Calculated properties

HSE06 hybrid DFT run on monoclinic HfO2, Ca-Ta pair (Ca_Hf–Ta_Hf), charge 0, spin 1/2, about C1 symmetry, nucleus: Hf with 7 O at 1.97 to 2.38 Å, 2.11 Å from the atom with the most spin (remark: this charge is never the stable one; the isotropic part lacks core polarization) finished: ¹⁷⁷Hf Fermi contact hyperfine interaction = -24.2 MHz, ¹⁷⁷Hf anisotropic hyperfine parameter b (A∥ = a + 2b) = 1.61 MHz